Simulation summary

Formula; Symmetry; Case; Theory; Result; expt.
Au1 Li1 Zn2; Fm-3m; -; r2SCAN meta-GGA; calculated band gap 0.00 eV; -
Br6 Cs4 Ge1; R-3c; no spin; r2SCAN+rVV10; calculated band gap 3.75 eV; -
K1 N4 Na1 Nb2; I-4; temperature: 300, bands: hse06, carriers: holes, doping: 19; strained cells' stresses (r2SCAN); AMSET input longitudinal modulus 99 GPa; -
Ge1 Te1 Th1; I4/mmm; -; r2SCAN+D4; "crystallographic density Dx 8.81 g/cm^3; formation energy with respect to competing phases -90 meV atom⁻¹; electronic density of states at the Fermi level N(EF) 0.20 per eV per atom"; Ge1 Te1 Th1 (tetragonal): density = 8.97 g/cm³ (powder, X-ray density)